{"compound": "the gas-phase protolysis RuF5 + HCOOH → Ru(HCOO)F4 + HF", "method": "PW6B95-D3(BJ)//ωB97X-D3(BJ)", "remark": "the same calculation in ωB97M-V missed its lab check on transition metals' reaction enthalpies", "Δ_rH(298 K) [kJ mol⁻¹]": -86.1}
{"compound": "gas-phase ligand-exchange reaction Sn(N(CH3)2)4 + SiH2Cl2 → Sn(N(CH3)2)3Cl + SiH2ClN(CH3)2", "method": "ωB97M-V//ωB97X-D3(BJ)", "remark": "not checked against measurements", "Δ_rH(298 K) [kJ mol⁻¹]": -77.1, "free enthalpy of reaction Δ_rG at 100 °C and 1 bar [kJ mol⁻¹]": -83.5, "free enthalpy of reaction Δ_rG at 200 °C and 1 bar [kJ mol⁻¹]": -85.3, "free enthalpy of reaction Δ_rG at 300 °C and 1 bar [kJ mol⁻¹]": -87.0, "free enthalpy of reaction Δ_rG at 400 °C and 1 bar [kJ mol⁻¹]": -88.7}
{"compound": "homogeneous gas reaction in which Mo(C6H6)(CO)2 oxidatively adds Si2H6 to afford Mo(C6H6)(SiH3)2(CO)2", "method": "r2SCAN-D4//ωB97X-D3(BJ)", "remark": "the same calculation in ωB97M-V missed its lab check on transition metals' reaction enthalpies; the path may end in a higher isomer of the product", "Δ_rH(298 K) [kJ mol⁻¹]": -173.1}
{"compound": "vapor-phase protolysis ZnCl2 + (CH3)2NNH2 -> Zn(CH3N(CH3)NH)Cl + HCl", "method": "ωB97M-V//ωB97X-D3(BJ)", "Δ_rH(298 K) [kJ mol⁻¹]": 105.1, "free enthalpy of reaction Δ_rG at 100 °C and 1 bar [kJ mol⁻¹]": 106.3, "free enthalpy of reaction Δ_rG at 200 °C and 1 bar [kJ mol⁻¹]": 106.9, "free enthalpy of reaction Δ_rG at 300 °C and 1 bar [kJ mol⁻¹]": 107.4, "free enthalpy of reaction Δ_rG at 400 °C and 1 bar [kJ mol⁻¹]": 107.9}
{"compound": "gas-phase addition MoO2Br2 + SiCl(CH3)3 → MoO(Si(CH3)3(O))Br2Cl", "method": "PW6B95-D3(BJ)//ωB97X-D3(BJ)", "remark": "not checked against measurements", "Δ_rH(298 K) [kJ mol⁻¹]": -35.6}
{"compound": "gas-phase protolysis MoH2(EtCp)2 + HCOOH → MoH(EtCp)2(HCOO) + H2", "method": "PBE0-D3(BJ)//ωB97X-D3(BJ)", "remark": "the same calculation in ωB97M-V missed its lab check on transition metals' reaction enthalpies", "Δ_rH(298 K) [kJ mol⁻¹]": -14.7}
{"compound": "SiH2INH2 + NH3 → SiH2(NH2)2 + HI (gas-phase protonolysis)", "method": "r2SCAN-D4//ωB97X-D3(BJ)", "Δ_rH(298 K) [kJ mol⁻¹]": 28.7}
{"compound": "gas-phase ligand exchange PtH2(MeCp)(CH3) + BH3 → PtH3(MeCp) + BH2CH3", "method": "PBE0-D3(BJ)//ωB97X-D3(BJ)", "remark": "not checked against measurements", "Δ_rH(298 K) [kJ mol⁻¹]": -82.5}